Simulation summary

Cl2 adsorbed on chlorinated rutile TiO2(110) with 2.6 terminal and 2.6 bridging Cl per nm², coverage 0.87 per nm², intact
functional: r2SCAN+rVV10
shortest bond from adsorbate Cl to surface Ti: 2.81 Å
largest change in Cl-Cl bond length on adsorption: 0.080 Å

bare Ru(0001) surface, HfI4 adsorbed on a full inhibitor layer of butanethiol (bound by BuSH → C4H9S* + ½ H2; 5.7 per nm²), less one molecule per cell,, 1.57 nm² cell, gas at 10 Pa
functional: transition-state theory on r2SCAN+rVV10
remark: not checked against measurements; it binds more strongly between the inhibitors; rates may be too high at low temperature; with estimated vibrations
log10 of the equilibrium fractional coverage by the intact molecule, ignoring reactions (250 °C): -8.0

the gas-phase dissociative ionization e⁻ + S(O)H2 → H2S + O⁺ + 2 e⁻
functional: PBE0-D3(BJ)//ωB97X-D3(BJ)
remark: not checked against measurements
thermochemical threshold energy at 0 K: 16.62 eV

the gas-phase reaction Al(N(CH3)2)(CH3)2 → Al(CH3N)(CH3)2 + CH3
functional: rev-vdW-DF2//PBE0-D3(BJ)
remark: not checked against measurements
reaction enthalpy at 298 K: 355.8 kJ/mol

the bcc Mo(110) / 12.5 H atoms per nm² / bcc Mo(110) junction, listed from the bottom up, close-packed rows parallel
functional: LAK + Landauer transport
remark: the same calculation in r2SCAN missed its lab check on sharp joins of pure metals; an idealized interface
specific resistance: 0.385 fΩ m²
mean electron reflection probability: 30.1 %
Landauer conductance per area: 0.7810 ×10¹⁵ S/m²

MoBr2(a) + H(a) → MoBr(a) + HBr(a) on tetragonal MoSi2(112) (Si-terminated)
functional: rev-vdW-DF2
remark: this method missed its lab check
activation barrier from the separately adsorbed reactants: 1.89 eV

α-aluminium oxide (space group R-3c, rhombohedral), phosphorus replacing aluminum, net spin 1 μB at charge -3 and 0 μB at charge -4
functional: HISS
remark: one charge is never the lowest (negative U); an unsure charge correction
mass-weighted displacement ΔQ between the charge states (-3/-4): 3.21 amu^½ Å
largest displacement of an atom between the charge states (-3/-4): 0.31 Å

gaseous SnFI3, name: fluorotriiodotin
functional: binary-encounter-Bethe (BEB) theory on Hartree-Fock orbitals with an ωB97M-V threshold
remark: not checked against measurements
total electron-impact ionization cross section at 10 eV: 0.00673 Å²
total electron-impact ionization cross section at 12 eV: 1.18 Å²
total electron-impact ionization cross section at 15 eV: 4.51 Å²
total electron-impact ionization cross section at 20 eV: 9.23 Å²
total electron-impact ionization cross section at 30 eV: 14.7 Å²
total electron-impact ionization cross section at 50 eV: 18.1 Å²

free pair of neutral silicon and sulfur atoms, lowest electronic state found, relative to the separate atoms
functional: scalar-relativistic Hartree-Fock
remark: not checked against measurements
interaction energy (0.125 Å apart): 11300.9 eV
interaction energy (0.15 Å apart): 8279.4 eV
interaction energy (0.2 Å apart): 4809.1 eV
interaction energy (0.25 Å apart): 3024.3 eV
interaction energy (0.3 Å apart): 2038.8 eV
interaction energy (0.35 Å apart): 1464.4 eV

free pair of neutral chlorine and argon atoms, lowest electronic state found, relative to the separate atoms
functional: scalar-relativistic r2SCAN
remark: not checked against measurements
interaction energy (1.6 Å apart): 9.066 eV
interaction energy (1.8 Å apart): 4.442 eV
interaction energy (2 Å apart): 2.055 eV
interaction energy (2.2 Å apart): 0.879 eV
interaction energy (2.4 Å apart): 0.332 eV
interaction energy (2.6 Å apart): 0.094 eV

gas-phase reaction e + YCl3(PH3) → YCl2(PH3) + Cl⁺ + 2e
functional: r2SCAN-D4//ωB97X-D3(BJ)
remark: not checked against measurements
thermochemical threshold energy at 0 K: 18.62 eV

gas-phase reaction Ge(hmds)2 + HF → GeF(hmds) + SiMe3(NHSiMe3), hmds: bis(trimethylsilyl)amido
functional: r2SCAN-D4//PBE0-D3(BJ)
remark: not checked against measurements
reaction enthalpy at 298 K: -93.8 kJ/mol

gaseous ZrMeCl3, name: trichloro(methyl)zirconium
functional: ωB97X-D3(BJ)
zero-point energy: 1.040 eV
lowest harmonic wavenumber: 94 cm-1
highest harmonic wavenumber: 3126 cm-1

lone Re atom on free-standing graphene with a V3 trivacancy
functional: HSE06+rVV10 on r2SCAN+rVV10 geometries
remark: not checked against measurements; leaving the opening costs more
barrier to pass through the sheet from where it lands: 0.12 eV

NH2/NH-terminated β-Si3N4(0001) (6.0 NH2/nm², 6.0 NH/nm²), etch step (*N)2(*NH)SiCl + HF(g) → (*N)2SiClF···*NH2 (HF adding across the Si-N back bond (to *NH)), 1.50 nm² cell
functional: transition-state theory on rev-vdW-DF2//r2SCAN+rVV10
remark: r2SCAN+rVV10 missed its lab check on barriers
log10 of the rate of crossing the barrier in s⁻¹ (from the gas at 1 Torr, per free site, 250 °C): -5.5
log10 of the rate of crossing the barrier in s⁻¹ (from the gas at 1 Torr, per free site, 600 °C): -2.3
log10 of the rate constant of crossing the barrier in s⁻¹ (from the adsorbed state, 25 °C): -12.9
log10 of the rate constant of crossing the barrier in s⁻¹ (from the adsorbed state, 250 °C): -2.1
log10 of the rate constant of crossing the barrier in s⁻¹ (from the adsorbed state, 600 °C): 3.7

Rh (metallic rhodium) (space group Fm-3m, cubic), iodine in an interstitial position, another low site, I takes a site of Rh and pushes that atom out, I next to 9 Rh, host Rh displaced off the lattice sites, 0.56 Å from the nearest ideal Rh site
functional: RPBE on rescaled r2SCAN geometries
remark: not checked against measurements; the small cell strains the interstitial, raising its energy
relative energy (above r2SCAN's most stable site, which has I next to 6 Rh; without zero-point energy): 0.05 eV

amorphous In-Ga-Zn oxide (In:Ga:Zn = 2:1:1), random O atom, defect-free
functional: LAK with a full core hole on r2SCAN geometries
remark: such values missed their lab check; a learned potential made the glass
onset of the O K-edge absorption (where the cross-section reaches 0.25 Mb, with 1 eV broadening, calibrated to ZnO's measured peak, mean over 32 sites): 531.67 eV
onset of the O K-edge absorption (where the cross-section reaches 0.25 Mb, with 1 eV broadening, calibrated to ZnO's measured peak, lowest of 32 sites): 530.79 eV
onset of the O K-edge absorption (where the cross-section reaches 0.25 Mb, with 1 eV broadening, calibrated to ZnO's measured peak, highest of 32 sites): 532.64 eV
scatter (1σ) of the onset of the O K-edge absorption (over 32 sites): 0.43 eV
onset of the O K-edge absorption (where the cross-section reaches 0.25 Mb, with 1 eV broadening, calibrated to ZnO's measured peak, mean over the 4 sites where it's bonded to 2 In and 1 Ga): 531.74 eV
onset of the O K-edge absorption (where the cross-section reaches 0.25 Mb, with 1 eV broadening, calibrated to ZnO's measured peak, mean over the 4 sites where it's bonded to 2 In, 1 Ga and 1 Zn): 531.87 eV

MgO (space group Fm-3m), Sn on Mg's site, neutral, 1e20 defects/cm³
functional: r2SCAN + T-matrix and Boltzmann transport
remark: this method missed its lab check
mean phonon-defect scattering rate (2 THz): 2.4 ns⁻¹
mean phonon-defect scattering rate (3 THz): 39 ns⁻¹
mean phonon-defect scattering rate (4 THz): 420 ns⁻¹
mean phonon-defect scattering rate (6 THz): 140 ns⁻¹
mean phonon-defect scattering rate (8 THz): 140 ns⁻¹
mean phonon-defect scattering rate (12 THz): 180 ns⁻¹

the gas-phase reaction Al(CH2CHCH2)(C2H5)2 → Al(CH2CHCH2) + CH3CH2CH2CH3
functional: ωB97M(2)//PBE0-D3(BJ)
remark: not checked against measurements
reaction enthalpy at 298 K: 93.0 kJ/mol

the gas-phase dissociative ionization e⁻ + ZnCl → Zn⁺ + Cl + 2 e⁻
functional: r2SCAN-D4//ωB97X-D3(BJ)
remark: not checked against measurements
thermochemical threshold energy at 0 K: 11.78 eV

α-cristobalite SiO2(101) with 4.9 F per nm², etch step (*O)3SiF + ClF3(g) → (*O)2SiF2 + *OClF2 (ClF3 breaking the Si-O back bond), 1.63 nm² cell
functional: r2SCAN+rVV10
remark: this method missed its lab check on barriers; a lower path may exist
activation barrier (from the adsorbed state): 0.78 eV
transition-state energy (relative to the separated reactants): 0.41 eV
overall barrier (largest rise from any state to a later one): 0.78 eV

Mg2Ir5B2As (space group P4/mbm, tetragonal), r2SCAN structure
functional: LAK
product ρλ of resistivity and mean free path (constant mean free path, along a): 30.5 ×10⁻¹⁶ Ω m²
product ρλ of resistivity and mean free path (constant mean free path, along c): 9.31 ×10⁻¹⁶ Ω m²
product ρλ of resistivity and mean free path (constant mean free path, from the conductivity's mean over directions): 17.3 ×10⁻¹⁶ Ω m²

2H-molybdenum(IV) sulfide, magnesium replacing molybdenum
functional: DD-RSH-CAM
distance from the Mg atom to its nearest neighbour, S (charge 0): 2.47 Å
displacement of the Mg atom from the lattice site (charge 0): 0.01 Å
distance from the Mg atom to its nearest neighbour, S (charge -1): 2.47 Å
displacement of the Mg atom from the lattice site (charge -1): 0.02 Å
distance from the Mg atom to its nearest neighbour, S (charge -2): 2.47 Å
displacement of the Mg atom from the lattice site (charge -2): 0.02 Å

Cu (space group Fm-3m), in tension along [221], other stresses relaxed
functional: r2SCAN meta-GGA
strain energy (at 1% tensile strain): 0.7 meV/atom
strain energy (at 2.5% tensile strain): 3.9 meV/atom
strain energy (at 5% tensile strain): 13.4 meV/atom
strain energy (at 6.2% tensile strain): 19.1 meV/atom
strain energy (at 7.5% tensile strain): 24.7 meV/atom
strain energy (at 10% tensile strain): 34.0 meV/atom